Computed values

* SiMeCl3 adsorbed on bare CoSi2(111), ending in a Si-Co-Si trilayer, molecular adsorption, coverage 0.91 nm⁻²: r2SCAN+rVV10 (remark: at best metastable, as a reacted form is lower in r2SCAN+rVV10) shortest nonbonded distance from adsorbate Cl to surface Si 3.81 Å, largest change in Si-Cl bond length on adsorption 0.006 Å, largest change in Si-C bond length on adsorption -0.003 Å, largest change in C-H bond length on adsorption 0.002 Å